formula; system; theory; remark; result
Si(111), with one H on each top Si atom, after adsorbing 3.5 HF per nm²; 1.15 nm² cell; RPBE//r²SCAN+rVV10; "a rebuilt layer, which a real surface needn't reach; r2SCAN+rVV10 missed its lab check on level shifts"; vacuum level shift relative to the unmodified surface, referenced to the electrostatic potential deep in the slab 0.47 eV
PF3 adsorbate on Rh(111); -; RPBE//rev-vdW-DF2; the same calculation in rev-vdW-DF2 missed its lab check; "surface binding energy of the adsorbate, E_b (negative if bound) -1.20 eV; formation energy w.r.t. HF(g) + PH3(g) + H2(g) -2.21 eV"
missing O atom near the interface of noncrystalline Al2O3 with the β-Ga2O3(-201) surface; 1.1 Å into the amorphous Al2O3 from interface 1, total charge +1, reaction: H in the O vacancy → the vacancy + H on a nearby anion; HISS; "one path at one site in one model; not checked against measurements"; activation barrier in the forward direction 2.38 eV
the gas-phase dissociation BOCl2⁻ → BOCl⁻ + Cl; -; ωB97M-V//ωB97X-D3(BJ); not checked against measurements; dissociation energy (T = 0 K) 5.10 eV
α-cristobalite SiO2(101) with 4.9 single silanols per nm²; "reaction O-Zr(C5H5)(NMe2)2* + H2O + H2O → O-Zr(C5H5)(NMe2)(OH)* + HNMe2 + H2O (co-reactant's ligand exchange; following O-H* + ZrCp(NMe2)3 → O-Zr(C5H5)(NMe2)2* + HNMe2; the grafted Zr is bonded to one O of the surface), 1.63 nm² cell"; r²SCAN+rVV10; not checked against measurements; "joint adsorption energy of the two molecules in the pre-reaction state, bound if negative -1.43 eV; energy change on going from the separated reactants to the separated products -0.46 eV; energy of reaction from isolated reactants to isolated products, at the best site identified -0.55 eV; energy of the adsorbed products relative to the separated reactants, before desorption -1.54 eV; total desorption energy of the two gaseous products 1.08 eV"
gas-phase dissociative electron attachment e⁻ + WO2(OiPr)2 → WO(OiPr)2⁻ + O; -; PBE0-D3(BJ)//ωB97X-D3(BJ); not checked against measurements; thermochemical threshold at 0 K 6.49 eV
CH3NCH adsorbed on Si-terminated Mo3Si(110); -; RPBE//rev-vdW-DF2; the same calculation in rev-vdW-DF2 missed its lab check; formation energy w.r.t. CH4(g) + NH3(g) + H2(g) 3.03 eV
Hf(NEtMe)4 adsorbed on 4H-SiC(0001), with one OH on each top Si atom; adsorbed without dissociation, 0.56/nm²; r²SCAN+rVV10; an idealized termination; "adsorbate net charge from Bader analysis 0.04 e; E_vac(after adsorption) − E_vac(before adsorption) -0.10 eV"